Calculated properties

## CdSe in Fm-3m
r2SCAN + SOC results
remark: The undoped crystal's own electrons and holes change the coefficient by 10 μV/K or more up to 10²⁰ per cm³ at 300 K, up to 10²¹ at 600 K and up to 10²¹ at 900 K, and the second set's often at heavier doping and lower temperature too. Those values hang on the overlap, and on giving electrons and holes the same relaxation time. r2SCAN can close a real gap. HSE06 gives these bands a gap of 0.27 eV
undoped carriers of each sign (300 K): 2.6e+19 per cm³
undoped carriers of each sign (600 K): 7.2e+19 per cm³
undoped carriers of each sign (900 K): 1.3e+20 per cm³